Computed values

Compound & Symmetry & Case & Theory & Remark & Result \\
\hline
RhPtCuAl & F-43m & Mn substitutional on Cu (Mn_Cu), sublattice concentration 1/8 & GGA-PBEsol & - & density of electronic states g(E) within roughly 0.4 eV on either side of the Fermi level 0.388 states/eV per atom; near-E_F spin polarization 4.94 %; total spin moment per cell 4.575 μB; maximum local spin moment 3.644 μB \\
RbBe4As3 & P4/mmm & neutral As vacancy (8-fold site), 64-atom cell & PBE0 & - & total spin moment per cell 1 μB; maximum local spin moment 0.017 μB \\
KCaAs & P4/nmm & neutral K vacancy, 24-atom cell, from the pure elements & AM05 & doubtful: it includes the strain energy of another functional's geometry & defect formation energy 2.15 eV \\
Pt3Pd4Au & C2/m & neutral Au-on-Pd antisite (Au_Pd) (next to 3 Au, 4 Pd and 5 Pt), 32-atom supercell, referenced to the pure elements & r2SCAN+SOC & doubtful: it includes the strain energy of another functional's geometry & defect formation energy 0.12 eV \\
Ba2ZnSn & Fm-3m & (110) slab, 11.6-Å-thick slab & GGA-PBEsol & - & E_surf 0.49 J m-2 \\
sulvanite-type Cu3VSe4 & - & Ni substitutional on Cu (Ni_Cu), sublattice concentration 1/12 & r²SCAN & - & substitutional energy 0.34 eV \\
Pd4Au3Sn2 & C2/m & (001) slab, 8.4-Å-thick slab & r²SCAN & - & workfunction 4.88 eV \\
Mg4ScTi3Rh4Pt4 & P-42m & - & PET-OMAD-S (machine-learned potential) & doubtful: the cell and its end members may not have kept one structure & mixing enthalpy with respect to P-42m MgScRhPt and P-42m MgTiRhPt 0.287 meV atom⁻¹ \\
Ba2Ir2SO3 & Pm & - & HSE & doubtful: it includes the strain energy of another functional's geometry & formation energy from the elements -1.44 eV atom⁻¹ \\
Sr3Cu2Sn7 & P2/m & neutral Cu vacancy, 24-atom cell & optB88-vdW & - & density of electronic states g(E) within roughly 0.4 eV on either side of the Fermi level 0.434 states/eV per atom \\
PdNi3 & P4/mmm & (110) slab, 3.6-Å-thick slab & mBEEF & doubtful: it includes the strain energy of another functional's geometry & E_surf 1.83 J m-2 \\
MgV2O4 & Imma & Al substituting for Mg, 1 in 4 & r²SCAN & - & substitutional energy -0.33 eV \\
Ni2AuIn & Fm-3m & - & TPSS & - & density of electronic states g(E) within roughly 0.4 eV on either side of the Fermi level 0.628 states/eV per atom \\
Ru2Ni3Pt5Pd2 & Imm2 & - & HSE12 & - & calculated E_gap 0.00 eV \\
K2SnSe3 & P-1 & neutral K vacancy (6-fold site), 36-atom cell & HSE & - & calculated maximum bandgap in the neighbourhood of the Fermi energy 1.321 eV; calculated HOMO-LUMO energy gap ΔE_HL 1.321 eV; total spin moment per cell 1 μB; maximum local spin moment 0.305 μB \\
Ir2In3 & P-3m1 & - & LDA & - & density of electronic states g(E) within roughly 0.2 eV on either side of the Fermi level 0.588 states/eV per atom \\